First-principles data

Mg3Te2I2 (No. 164), (0001) slab; r²SCAN; ionization potential (IP) 5.7 eV
Na4TeO5 (No. 2), (11-1) slab; r²SCAN+rVV10; ionization potential (IP) 5.0 eV
Zn3Ge5Re4O6N10 (No. 160), (11-20) slab; r²SCAN; ionization potential (IP) 5.3 eV
Sn2NaI5 (No. 63), (110) slab; r²SCAN; ionization potential (IP) 5.9 eV
alpha-Mn2SiO4, (100) slab; r²SCAN; ionization potential (IP) 4.2 eV
V2TeO7 (No. 29), (010) slab; r²SCAN; ionization potential (IP) 8.1 eV
Mg2HgSe3 (Cc), (010) surface; r²SCAN+rVV10; ionization potential (IP) 6.3 eV
NbCu5Sm2Ba4O14 (No. 127), (100) slab; r²SCAN (remark: 4f levels left out); ionization potential (IP) 4.9 eV
PdCa27C27Se8 (No. 187), (11-20) slab; r²SCAN; ionization potential (IP) 3.3 eV
Hg2SiO4 (No. 70), (001) slab; r²SCAN; ionization potential (IP) 7.0 eV
Sn2PtO6 (No. 136), (110) slab; r²SCAN+rVV10; ionization potential (IP) 6.9 eV
TiScO3 (No. 62), (121) slab; r²SCAN; ionization potential (IP) 3.5 eV
diopside (CaMgSi2O6) (C2/c), (110) surface; r²SCAN; ionization potential (IP) 7.3 eV
SnO (No. 29), (010) slab; r²SCAN; ionization potential (IP) 5.2 eV; vs measured: SnO (P4/nmm): ionisation energy = 4.65 eV (film, p-type, measured in air, photoelectron spectroscopy in air)
CaBaLiKH6 (No. 216), (100) slab; r²SCAN; ionization potential (IP) 4.5 eV
Sr3Ca9N8 (R-3), (40-41) surface; r²SCAN+U; ionization potential (IP) 2.2 eV
PbBaS4 (No. 5), (10-1) slab; r²SCAN; ionization potential (IP) 5.1 eV
ScCuS2 (No. 12), (101) slab; r²SCAN; ionization potential (IP) 4.9 eV
ilmenite-type SnMgO3 (No. 148), (0001) slab; r²SCAN; ionization potential (IP) 6.2 eV
Mo2Sb2O11 (No. 155), (0001) slab; r²SCAN+rVV10; ionization potential (IP) 9.1 eV
CuAu2TaTe4 (Pma2), (110) surface; r²SCAN+rVV10; ionization potential (IP) 4.5 eV
AlCdCuTe3 (No. 8), (010) slab; r²SCAN+rVV10; ionization potential (IP) 5.1 eV
Y5Ta2O12 (C2/m), (11-2) surface; r²SCAN; ionization potential (IP) 3.0 eV
AlMgF5 (No. 15), (10-1) slab; r²SCAN; ionization potential (IP) 9.1 eV
AgF (No. 194), (20-21) slab; r²SCAN; ionization potential (IP) 5.9 eV
Na3ScF6 (R-3), (01-12) surface; r²SCAN+rVV10; ionization potential (IP) 8.0 eV
In14Cd9GeS32 (No. 12), (110) slab; r²SCAN; ionization potential (IP) 6.2 eV
AlPtYO5 (No. 55), (100) slab; r²SCAN; ionization potential (IP) 5.1 eV
double perovskite MgCa2TeO6, (10-1) slab; r²SCAN; ionization potential (IP) 6.4 eV
BaMn3P4O14 (No. 14), (010) slab; r²SCAN+U; ionization potential (IP) 7.0 eV
delafossite AlAgO2 (No. 166), (01-12) slab; r²SCAN; ionization potential (IP) 5.3 eV
V2Pb2O7 (No. 12), (010) slab; r²SCAN; ionization potential (IP) 5.9 eV